formation of SiBr3* and an adsorbed bromine atom from SiBr4* on silicon-terminated C49-type TiSi2(021) (Miller indices for a < c < b); RPBE//rev-vdW-DF2; E_a,app (from the gas-phase reactant): 0.74 eV
scission of SiClI3* into SiI3* and Cl* on the (011) face of PtSi terminated by Si (axes b < a < c); rev-vdW-DF2 (remark: this method missed its lab check; the path may rise further; it probably has a faster way to split; only an estimate, as no saddle converged); E_a,app (from the gas-phase reactant): -0.68 eV
*(CH3)2NNH2 → *CH3N(CH2)NH2 + *H over Cu(111); RPBE//rev-vdW-DF2; E_a,app (from the gas-phase reactant): 1.37 eV
the reaction cyclo[CH2CH2CH2CH2CH2CH2CH2CH2]* → cyclo[CH2CH2CH2CH2CH2CH2CH2CH]* + H* on Ru(0001); RPBE//rev-vdW-DF2; E_a,app (from the gas-phase reactant): 1.52 eV
decomposition of adsorbed SiH3OC(CH3)(CHC(CH3)(O)) to adsorbed acetylacetonate and adsorbed SiH3 on the ruthenium/silicon-terminated (110) face of RuSi in the CsCl structure, acac: acetylacetonate; r²SCAN+rVV10//rev-vdW-DF2 (remark: the same calculation in rev-vdW-DF2 missed its lab check; it probably has a faster way to split); E_a,app (from the gas-phase reactant): -1.48 eV
HCOOH(ads) → COOH(ads) + H(ads) on Rh(111) at a Cl precoverage of 6.0 nm⁻², slab area 1.01 × 10⁻¹⁴ cm² per cell; r²SCAN+rVV10//rev-vdW-DF2 (remark: the same calculation in rev-vdW-DF2 missed its lab check on clean surfaces' barriers; any barrier to entering the layer is left out; the slab's lower magnetic state isn't used); E_a,app (from the gas-phase reactant): -0.41 eV
AlFI2* → AlFI* + I* on Al/Ni-terminated NiAl(110); optB88-vdW//rev-vdW-DF2 (remark: the same calculation in rev-vdW-DF2 missed its lab check); E_a,app (from the gas-phase reactant): -2.03 eV
dissociation of adsorbed SiBr3I into SiBr3* and I* on Si-terminated t-MoSi2(112) (tetragonal); optB88-vdW//rev-vdW-DF2 (remark: the same calculation in rev-vdW-DF2 missed its lab check); E_a,app (from the gas-phase reactant): -0.69 eV
the reaction Al(C2H5)3* → Al(C2H5)2* + C2H5* on Al-terminated θ-CuAl2(001) precovered with 2.2 dmap per nm², 1.83 nm² cell, dmap: 1-dimethylamino-2-propoxide; RPBE//rev-vdW-DF2 (remark: the layer rearranges into a higher form than its reference, and a lower one may exist); E_a,app (from the gas-phase reactant): 1.24 eV
*SiHCl3 → *SiHCl2 + *Cl over Ir(111); RPBE//rev-vdW-DF2 (remark: it probably has a faster way to split; the saddle is mainly another motion than the bond's breaking); E_a,app (from the gas-phase reactant): 1.37 eV
*Si3H8 → *SiH3SiH2SiH2 + *H on CoSi2(111) (Si-terminated); rev-vdW-DF2 (remark: this method missed its lab check; the saddle is mainly another motion than the bond's breaking); E_a,app (from the gas-phase reactant): -0.20 eV
BH3(ads) → BH2(ads) + H(ads) on Mo(110) at a Cl precoverage of 5.3 nm⁻², slab area 1.12 × 10⁻¹⁴ cm² per cell; optB88-vdW//rev-vdW-DF2 (remark: the same calculation in rev-vdW-DF2 missed its lab check on clean surfaces' barriers; any barrier to entering the layer is left out); E_a,app (from the gas-phase reactant): -1.92 eV
reaction Co(tmeda)Cl2* → Co(CH3N(CH2)CH2CH2N(CH3)CH3)Cl2* + H* on Co/Si-terminated CoSi(100), tmeda: tetramethylethylenediamine; r²SCAN+rVV10//rev-vdW-DF2 (remark: the same calculation in rev-vdW-DF2 missed its lab check; the barrier may be far too high, as the path may not begin at the reactant's lowest pose; the slab's lower magnetic state isn't used); E_a,app (from the gas-phase reactant): -1.90 eV
reaction Co(iPr-dad)2* → Co(CH3CH(CH3)NCHCHNC(CH3)CH3)(iPr-dad)* + H* on Al/Co-terminated CoAl(110), iPr-dad: 1,4-diisopropyl-1,4-diazabutadiene; r²SCAN+rVV10//rev-vdW-DF2 (remark: the same calculation in rev-vdW-DF2 missed its lab check; the program warned about an electronic state; the slab's lower magnetic state isn't used); E_a,app (from the gas-phase reactant): -1.91 eV
cyclo[CH(CH2CH3)CH2CH2CH2CH2]* → cyclo[C(CH2CH3)CH2CH2CH2CH2]* + H* on Ni(111); RPBE//rev-vdW-DF2; E_a,app (from the gas-phase reactant): 1.85 eV
the reaction Ir(CH2CHCH2)3* → Ir(CH2CHCH2)2(CH2CHCH)* + H* on Al/Ir-terminated IrAl(110) precovered with 2.8 CH2CHCH2 per nm², 1.79 nm² cell; RPBE//rev-vdW-DF2; E_a,app (from the gas-phase reactant): 1.71 eV